Simulation summary

Crystal  Case  Functional  Remark  Result
reaction Ta(N(CH3)2)3(NH2)* → Ta(N(CH3)2)3(NH)* + H* on N-terminated ε-TaN(10-11)  -  rev-vdW-DF2  this method puts whole depositions too far uphill  reaction energy with each species adsorbed separately -1.25 eV
SiCl adsorbed on Si-terminated tetragonal MoSi$_2$(112)  1.24 nm² of surface per periodic cell  optB88-vdW//rev-vdW-DF2  not checked against measurements; the surface itself rearranges  ΔE$_f$ per adsorbate at θ = 3.2 nm⁻² (ref. SiH$_4$(g), HCl(g), H$_2$(g)) -1.28 eV; ΔE$_f$ per adsorbate at θ = 8.1 nm⁻² (ref. SiH$_4$(g), HCl(g), H$_2$(g)) -1.13 eV
A-type lanthana  H interstitial defect neighboring a H interstitial defect, charge +2, at a 4-fold site of O, C1 but nearly Cs symmetry, local vibrational mode: the 4th highest of 6, a bend or wag of H across its bond to O  r²SCAN  -  harmonic vibrational wavenumber 1172 cm⁻¹; harmonic LVM frequency ω after D substitution of both H atoms in the defect 834 cm⁻¹
perovskite-structured NaTaO$_3$  (001) film at -3% biaxial strain, space group Pna21, pseudocubic axes a ≤ b, single domain at 0 K and fixed strain  PBEsol  the same calculation in r2SCAN+rVV10 missed its lab check; the cell is polar, so this may be a frozen ferroelectric's response; the soft mode is very sensitive to the pseudopotentials  average static dielectric constant 67.5; static out-of-plane permittivity 92.1; static ε$_r$ (E ∥ a) 55.1; static ε$_r$ along b 55.1; static permittivity parallel to the c axis 92.1
amorphous In-Ga-Zn oxide (In:Ga:Zn = 1:4:1)  O atom (bonded to 1 In, 1 Ga and 1 Zn; 2.76 Å from the defect) at an O vacancy holding two H (charge +2; as one H on metal and a hydroxyl; the missing O was bonded to 3 Ga; nearest metals Ga at 1.8 Å, Ga at 2.4 Å, Ga at 2.8 Å, Ga at 2.9 Å and Ga at 3.1 Å)  HSE06 on r²SCAN geometries  such values missed their lab check; a learned potential made the glass  oxygen-17 quadrupolar coupling C_Q 5.85 MHz
clean (110) surface of tungsten  reaction [C4H3N]H* + Hf(NMe2)4 → [C4H3N]Hf(NMe2)3* + HNMe2 (Hf(NMe2)4 = tetrakis(dimethylamido)hafnium) at a full inhibitor layer of pyrrole (bound by pyrrole → C4H4N* + ½ H2; 4.7 per nm²), cell footprint 1.48 nm²  r²SCAN+rVV10  not checked against measurements; an unconfirmed saddle  TS energy relative to separated reactants 0.13 eV; barrier height measured from the adsorbed state 1.24 eV
gaseous TiBr2  -  ωB97M(2)//PBE0-D3(BJ)  -  open-shell broken-symmetry singlet energy relative to the triplet 39.9 kJ mol⁻¹
inward B diffusion at Pt(111)  B areal density 2.1 nm⁻², initial state: most stable surface site, final state: most stable subsurface site no deeper than 2.15 Å  RPBE + harmonic transition-state theory on rescaled rev-vdW-DF2 geometries and vibrations  not checked against measurements  log₁₀ k (T = 200 °C, k in s⁻¹) 13.0; log₁₀ k (T = 300 °C, k in s⁻¹) 13.1; log₁₀ k (T = 400 °C, k in s⁻¹) 13.1
a-In–Ga–Zn–O with cation ratio In:Ga:Zn = 3:1:1  Ga atom (bonded to 4 O at 1.84 to 1.90 Å), defect-free quenched configuration #2  r²SCAN with semicore states  such values missed their lab check; a learned potential made the glass  C_Q(⁷¹Ga) -15.2 MHz
gas-phase reaction Ba(iPr-amd)2 → Ba(iPr-amd) + iPr-amd  iPr-amd: N,N'-diisopropylacetamidinato  PBE0-D3(BJ)  -  closest Ba···N distance to the leaving ligand in the undissociated reactant 2.605 angstrom; longest Ba–N distance to the leaving group in the reactant 2.642 angstrom; total Wiberg-Mayer bond order to the leaving ligand 0.36; Σq_Bader over the atoms of the leaving ligand, reactant state -0.79 e; vertical electronic dissociation energy (unrelaxed fragments) 412 kJ mol⁻¹
a-In–Ga–Zn–O with cation ratio In:Ga:Zn = 1:3:2  Zn atom (bonded to 5 O; to 3 O without the defect; 2.40 Å from the defect) at an O vacancy (charge +2; the missing O was bonded to 1 In, 1 Ga and 1 Zn; nearest metals Zn at 2.4 Å, In at 2.5 Å, Ga at 2.8 Å, Zn at 3.1 Å and Zn at 3.3 Å)  r²SCAN  not checked against measurements; a learned potential made the glass; without the cell's charged background, about 0.2 eV higher per unit of positive charge; with the core hole its sign may differ  Zn 1s BE shift (initial state only) vs. mean Zn BE of the defect-free film 0.38 eV; initial-state Zn 1s core-level shift (CLS) from the same atom's binding energy in the pristine structure -0.28 eV
β-Si$_3$N$_4$(0001) surface with 6.0 NH$_2$/nm² and 6.0 NH/nm²  reaction Hf-N-H* + AlCl3 → Hf-N-AlCl2* + HCl (next cycle's ligand exchange; following N-H* + HfCl4 → N-HfCl3* + HCl and then N-HfCl3* + NH3 → N-HfCl2(NH2)* + HCl and then N-HfCl2(NH2)* + NH3 → N-HfCl(NH2)2* + HCl and then N-HfCl(NH2)2* + NH3 → N-Hf(NH2)3* + HCl; the grafted Hf is bonded to one N and two NH2 of the surface), cell cross-section 1.50 nm² parallel to the surface  r²SCAN+rVV10  not checked against measurements  E$_{ads}$ before reaction (negative = bound) -3.20 eV; energy of reaction between isolated reactants and isolated products -1.50 eV; ΔE$_{rxn}$ from the separated reactants to the adsorbed products, prior to desorption -1.98 eV; ΔE$_{des}$ of the gaseous product 0.48 eV